* cubic Ca2Sn (Fm-3m, No. 225), hole carriers: r2SCAN with spin–orbit coupling (remark: The undoped crystal's own electrons and holes change the coefficient by 10 μV/K or more up to 10¹⁸ per cm³ at 600 K and up to 10²⁰ at 900 K, and the second set's often at heavier doping and lower temperature too. Those values, of which some even have their sign reversed, hang on the gap, and on giving electrons and holes the same relaxation time. r2SCAN usually makes a gap too narrow. HSE06 gives these bands a gap of 0.93 eV) (S²σ/τ)_max at room temperature 27 ×10¹⁰ W/(m K² s), (S²σ/τ)_max at T = 600 K 45 ×10¹⁰ W/(m K² s), (S²σ/τ)_max at T = 900 K 52 ×10¹⁰ W/(m K² s)
* AgCu2TaSe4 (P-42m, No. 111), hole carriers: HSE06 with spin–orbit coupling (S²σ/τ)_max at room temperature 9.5 ×10¹⁰ W/(m K² s), (S²σ/τ)_max at T = 600 K 27 ×10¹⁰ W/(m K² s), (S²σ/τ)_max at T = 900 K 44 ×10¹⁰ W/(m K² s)
* HgO (P3221, No. 154), mobile electrons: r2SCAN with spin–orbit coupling (S²σ/τ)_max at room temperature 8.8 ×10¹⁰ W/(m K² s), (S²σ/τ)_max at T = 600 K 20 ×10¹⁰ W/(m K² s), (S²σ/τ)_max at T = 900 K 33 ×10¹⁰ W/(m K² s)
* SrMgGe (Pnma, No. 62), mobile electrons: r2SCAN with spin–orbit coupling (remark: The undoped crystal's own electrons and holes change the coefficient by 10 μV/K or more up to 10¹⁹ per cm³ at 600 K and up to 10²⁰ at 900 K, and the second set's often at heavier doping and lower temperature too. Those values hang on the gap, and on giving electrons and holes the same relaxation time. r2SCAN usually makes a gap too narrow. HSE06 gives these bands a gap of 0.35 eV) (S²σ/τ)_max at room temperature 16 ×10¹⁰ W/(m K² s), (S²σ/τ)_max at T = 600 K 49 ×10¹⁰ W/(m K² s), (S²σ/τ)_max at T = 900 K 78 ×10¹⁰ W/(m K² s)
* AgCu2PS4 (I-42m, No. 121), mobile electrons: HSE06 with spin–orbit coupling peak τ-scaled power factor σS²/τ at room temperature under the constraint abs(S) ≥ 100 μV K⁻¹ 7.7 ×10¹⁰ W/(m K² s)
* SrAg2GeSeS3 (P1), holes: r2SCAN with spin–orbit coupling (remark: The undoped crystal's own electrons and holes change the coefficient by 10 μV/K or more up to 10¹⁸ per cm³ at 900 K, and the second set's often at heavier doping and lower temperature too. Those values hang on the gap, and on giving electrons and holes the same relaxation time. r2SCAN usually makes a gap too narrow. HSE06 gives these bands a gap of 1.25 eV) (S²σ/τ)_max at room temperature 3.0 ×10¹⁰ W/(m K² s), (S²σ/τ)_max at T = 600 K 8.2 ×10¹⁰ W/(m K² s), (S²σ/τ)_max at T = 900 K 15 ×10¹⁰ W/(m K² s)
* Y2Se3 (Fddd, No. 70), hole carriers: HSE06 with spin–orbit coupling (S²σ/τ)_max at room temperature 5.7 ×10¹⁰ W/(m K² s), (S²σ/τ)_max at T = 600 K 14 ×10¹⁰ W/(m K² s), (S²σ/τ)_max at T = 900 K 22 ×10¹⁰ W/(m K² s)
* MgIn2SnO6 (R3, No. 146), mobile electrons: r2SCAN with spin–orbit coupling (S²σ/τ)_max at room temperature 2.0 ×10¹⁰ W/(m K² s), (S²σ/τ)_max at T = 600 K 5.7 ×10¹⁰ W/(m K² s), (S²σ/τ)_max at T = 900 K 10 ×10¹⁰ W/(m K² s)
* Cu2MgSiTeSe3 (Cm), electrons: HSE06 with spin–orbit coupling (S²σ/τ)_max at room temperature 3.0 ×10¹⁰ W/(m K² s), (S²σ/τ)_max at T = 600 K 12 ×10¹⁰ W/(m K² s), (S²σ/τ)_max at T = 900 K 26 ×10¹⁰ W/(m K² s)
* Ca3Ga4O9 (Cmm2, No. 35), hole carriers: HSE06 with spin–orbit coupling (remark: The holes are so heavy that they may hop rather than move in bands, which the calculation assumes) (S²σ/τ)_max at room temperature 3.4 ×10¹⁰ W/(m K² s), (S²σ/τ)_max at T = 600 K 3.4 ×10¹⁰ W/(m K² s), (S²σ/τ)_max at T = 900 K 4.0 ×10¹⁰ W/(m K² s)
* scheelite SrWO4, hole carriers: HSE06 with spin–orbit coupling (S²σ/τ)_max at room temperature 14 ×10¹⁰ W/(m K² s), (S²σ/τ)_max at T = 600 K 23 ×10¹⁰ W/(m K² s), (S²σ/τ)_max at T = 900 K 25 ×10¹⁰ W/(m K² s)
* BaSrHfZrO6 (P21, No. 4), mobile electrons: HSE06 with spin–orbit coupling (S²σ/τ)_max at room temperature 10 ×10¹⁰ W/(m K² s), (S²σ/τ)_max at T = 600 K 35 ×10¹⁰ W/(m K² s), (S²σ/τ)_max at T = 900 K 68 ×10¹⁰ W/(m K² s)